the gas-phase dissociative electron attachment e⁻ + Sn(OH)2 → Sn(OH)⁻ + OH by CCSD(T)//ωB97X-D3(BJ) (remark: not checked against measurements) → 0 K thermochemical threshold energy 3.28 eV
F-atom loss on electron ionization of gaseous ZrF₄(C₂H₄) (products: ZrF₃(C₂H₄)⁺ + F + 2 e⁻) by ωB97M-V//ωB97X-D3(BJ) (remark: not checked against measurements) → 0 K thermochemical threshold energy 13.09 eV